Formula; Symmetry; Theory; Density of states within about 0.4 eV of the Fermi level [states/eV per atom]; Spin polarisation near the Fermi level [%]; Largest spin moment on one atom [μB]
tetragonal Co₈Cu; I4/mmm; WC; 1.094; -64.97; 1.607